First-principles data

1. Rh2WO6 (P42/mnm, #136): r2SCAN average DOS within approximately ±0.4 eV of the Fermi level 0.213 states/eV per atom
2. RuOs2Pd4 (C2/m, #12): PET-MAD-S 1.6 (machine-learned potential) G_Hill 98.69 GPa, E_Hill 257.4 GPa, ω_max(Γ) of the simulation cell 226.0 1/cm, excess enthalpy over a mechanical mixture of C2/m Os3Pd4 and C2/m Ru3Pd4 3.799 meV/atom, isotropic Poisson ratio (VRH) 0.304, longitudinal sound speed in the polycrystalline material 4.835 km s⁻¹
3. Cd3Zn3STe5 (P1), neutral Cd vacancy (site 1 of 3), 24-atom cell, from the pure elements: HSE06 (remark: doubtful: it includes the strain energy of another functional's geometry) formation energy E_f 3.26 eV
4. Ga3AlN2As2 (Pm, #6), neutral N vacancy (VN) (next to 2 Al and 2 Ga), 32 atoms per supercell: r2SCAN+D3(BJ)-ATM average DOS within approximately ±0.4 eV of the Fermi level 0.144 states/eV per atom